B segregated at the Σ9 (114)[1-10] symmetric tilt grain boundary in bcc W, 1 solute atom per 0.85 nm²
functional: RPBE
remark: the same calculation in r2SCAN missed its lab check
lowest segregation energy, referenced to an interstitial site in bulk W (negative values favour segregation): -3.87 eV